crystal  system  theory  remark  harmonic frequency [1/cm]
SiO2(101) (α-cristobalite, 4.9 single silanols/nm²)  band of the antisymmetric N-C stretch of CH2 bonded to C and N (mixed with the rock of CH3 bonded to C; one mode per cell) at the reacting site after the step O-H* + SiMe3(NEt2) → O-SiMe2(NEt2)* + CH4, in-plane cell area of 1.6 nm²  r2SCAN+rVV10  such values missed their lab check in r2SCAN+rVV10; the product may have lower forms  1150
clean Si(111)(2×2) with adatoms  band of the Si-Si stretch of SiH2 bonded to two Si (mixed with the Si-Si stretch of SiH3 bonded to Si; one mode per cell) at the reacting site after the step Si2H6(g) → Si2H5* + H* (at an adatom and the nearest rest atom (bare Si and bare Si)), in-plane cell area of 1.5 nm²  r2SCAN+rVV10  the product may have lower forms  468